K3Na3Cu6As4 [Cm], (001) biaxial strain, ε∥ = -2.25%, ε⊥ = 0 | PBE+D3 | hole mass (harmonic mean over directions) 0.384 m_e
Pb2ZrTiO6 (PZT 50/50) [P4mm], ε_biax = -1.2% in the (100) plane | PBE (remark: doubtful) | hole mass (harmonic mean over directions) 0.541 m_e
tetragonal perovskite potassium niobium oxide, uniaxial [110] strain of -0.75% | PBEsol (remark: doubtful) | hole mass (harmonic mean over directions) 1.492 m_e
PbZn5S6 [P3m1], on the lattice of HgZn5S6 | PBE | hole mass (harmonic mean over directions) 0.693 m_e
PCl5 (phosphorus pentachloride) [P2_1/c] | optB88-vdW | hole mass (harmonic mean over directions) 3.369 m_e
Cu2InAlO4 [P-3m1] | PBEsol (remark: doubtful) | hole mass (harmonic mean over directions) 3.128 m_e
MgZnO2 [Cm], ε_biax = +1% in the (100) plane | PBEsol | hole mass (harmonic mean over directions) 0.991 m_e | energy relative to the unstrained cell 1.368 meV/atom | mean in-plane stress, positive in tension 1.839 GPa
LiNbTeO6 [R3] | PBE | hole mass (harmonic mean over directions) 3.463 m_e | shear modulus (Hill average) 92.20 GPa | Young's modulus (Hill average) 215.6 GPa | elastic constant C11 211.7 GPa | elastic constant C12 16.82 GPa | elastic constant C13 73.63 GPa
Rb2LiBiCl6 [P4/mmm] | LDA | hole mass (harmonic mean over directions) 0.199 m_e
NaCdBO3 [C2/c] | PBEsol+D3(BJ) | hole mass (harmonic mean over directions) 1.569 m_e
MgSnTa2O8 [Amm2], (010) biaxial strain, ε∥ = +1%, ε⊥ = 0 | PBE | hole mass (harmonic mean over directions) 1.555 m_e | energy relative to the unstrained cell 1.440 meV/atom | mean in-plane stress, positive in tension 1.825 GPa
In8GeSiO16 [P-1], pressurized to 4 GPa | TPSS (remark: doubtful) | hole mass (harmonic mean over directions) 5.106 m_e
ZnPtO3 [Cmcm], at 6 GPa | RPBE (remark: doubtful) | hole mass (harmonic mean over directions) 1.399 m_e
Hf2S3Se [Cm] | vdW-DF-cx (remark: doubtful: the gap is so narrow that the bands may be inverted) | hole mass (harmonic mean over directions) 0.485 m_e
Mg2CdZnO4 [Pm], +2.25% [001]/[010] shear strain | r2SCAN (remark: doubtful) | hole mass (harmonic mean over directions) 0.892 m_e
BaCu2O2 [I4_1/amd], ε_biax = -4.5% in the (100) plane | LDA+U | hole mass (harmonic mean over directions) 0.684 m_e | energy relative to the unstrained cell 41.55 meV/atom | mean in-plane stress, positive in tension -10.01 GPa